We ran DD-PBE0 on HSE06 geometries on Mg substituting for Sn in rutile SnO2 (P42/mnm) (charge -1, spin 1/2, about Cs symmetry, nucleus: Sn with 6 O at 1.99 to 2.17 Å, 2.17 Å from the atom with the most spin) (remark: the isotropic part lacks core polarization) and found that its isotropic ¹¹⁹Sn hyperfine coupling constant A_iso is 106 MHz and its axial hyperfine parameter b(¹¹⁹Sn) in A∥ = a + 2b is 5.98 MHz.